Simulation summary

| Crystal | Symmetry | measured | Functional | Modulus of rigidity (G) [GPa] | Young's modulus [GPa] | Negative ratio of transverse to axial strain | Mass density [g/cc] | Bulk modulus [GPa] | Universal anisotropic index |
|---|---|---|---|---|---|---|---|---|---|
| Ca6CrN5 | No. 193 | - | DFT (r2SCAN) | 33.1 | 87.5 | 0.32 | 2.93 | 82.5 | 0.61 |
| NiPdZn5 | No. 123 | - | DFT (r2SCAN) | 25.1 | 70.5 | 0.40 | 8.21 | 120 | 4.6 |
| SrRhIrGa2 | No. 129 | - | DFT (r2SCAN) | 38.0 | 103 | 0.35 | 9.13 | 116 | 0.12 |
| Ta5Nb2W5 | No. 12 | - | DFT (r2SCAN) | 67.9 | 186 | 0.37 | 16.4 | 242 | 0.18 |
| MnNi6Al5 | No. 65 | - | DFT (r2SCAN) | 75.5 | 197 | 0.31 | 6.34 | 172 | 3.1 |
| Ca2AgBiS4 | No. 42 | - | DFT (r2SCAN) | 29.0 | 73.5 | 0.27 | 4.73 | 53.0 | 0.27 |
| ScVAu4 | No. 123 | - | DFT (r2SCAN) | 52.4 | 140 | 0.33 | 14 | 137 | 2.6 |
| NbNi2Rh | No. 123 | - | DFT (r2SCAN) | 118 | 304 | 0.29 | 10.1 | 242 | 0.30 |
| Na2HP3O9 | No. 2 | - | DFT (r2SCAN) | 19.6 | 49.0 | 0.25 | 2.53 | 30.3 | 1.4 |
| Ba8Sr6Pt | No. 148 | - | DFT (r2SCAN) | 5.7 | 14.5 | 0.28 | 3.38 | 10.8 | 3.5 |
| silver isocyanate | No. 11 | density 4 g/cm³ (cyanate) | r2SCAN+rVV10 | 7.7 | 21.0 | 0.36 | 4.44 | 24.4 | 2.3 |
| CrFe4Pd | No. 216 | - | DFT (r2SCAN) | 89.4 | 223 | 0.25 | 8.13 | 146 | 0.38 |
| SrAg2ZnF8 | P-1 | - | DFT (r2SCAN) | 22.4 | 58.6 | 0.31 | 5.11 | 43.6 | 2.6 |
| Mg2AuGa | No. 11 | - | DFT (r2SCAN) | 29.8 | 77.8 | 0.31 | 7.06 | 61.2 | 1.6 |
| NiCr(PO4)2 | No. 11 | - | r2SCAN+U | 58.4 | 131 | 0.12 | 3.79 | 56.2 | 0.24 |
| Pd6InSb | No. 187 | - | DFT (r2SCAN) | 41.4 | 114 | 0.38 | 11.3 | 163 | 1.1 |